First-principles data

ScGe (Pnma), neutral Sc interstitial, 32-atom cell / r²SCAN / largest shift of a host atom: 0.412 Å
Au3In4Sb2 (P3m1), In_{i}^{0} defect, 36-atom cell / r²SCAN (remark: doubtful: the cell, or its vacuum, may be too small for this result) / largest shift of a host atom: 0.738 Å
Zr4NbCN4 (Cm), neutral C interstitial, 30-atom cell / r²SCAN / largest shift of a host atom: 0.625 Å
Zr3SnTe8 (P63mc), Te_{i}^{0} defect, 24-atom cell / r²SCAN / largest shift of a host atom: 0.961 Å